When the band of the rock of CH3 bonded to C (mixed with the C-C stretch of CH3 bonded to C; the 2nd highest in wavenumber of 3 such; one mode per cell) at the reacting site after the step O-H* + SiMe3(OEt) → O-SiMe2(OEt)* + CH4 on α-cristobalite SiO2(101) with a single-silanol density of 4.9 nm⁻² (1.6 nm² cell) is calculated with GGA-PBEsol (remark: not checked against measurements; the product may have lower forms; rough, from few k-points), the in-plane infrared intensity Ix + Iy per cell is 18 km/mol.